Task: estimate the HSE result for BaY2NiO5 (Immm, #71).
Answer: high-frequency relative permittivity 4.10, refractive index n 2.03, birefringence 0.036, below-gap reflectance 0.115 and electronic dipole polarizability 15.0 Å³ per formula unit

Q: What does r2SCAN+U and HSE06 give for BaCoRuO6 (P312, #149) (remark: signs depend on the cell's orientation)?
A: The e14 coefficient is -0.09 C m⁻² and the e22 coefficient is -0.26 C m⁻².